DFT results

Formula & Case & Method & Remark & Shortest bond from adsorbate O to surface Hf [angstrom] & Minimum O_ads–O_surf bond length [angstrom] \\
\hline
atomic O adsorbed on fluorinated monoclinic HfO2(-111), with 18.3 F per nm² & coverage 0.76 per nm² & r2SCAN+rVV10 & the surface is metastable, as it has a lower form; a bond of the surface opens & 2.23 & 1.49 \\